trigonal Si₅NbC₃N₃ (No. 156) was studied in DFT-r2SCAN, where its density of states within about 0.4 eV of the Fermi level equals 0.129 states/eV per atom.
cubic CoNi (No. 227) was studied in revTPSS, where its density of states within about 0.4 eV of the Fermi level equals 1.093 states/eV per atom, its spin polarisation near the Fermi level equals -69.19 % and its largest spin moment on one atom equals 1.635 μB. As measured, CoNi (Fm-3m) has an ordered moment of 1.8 μB (for Co, neutron diffraction).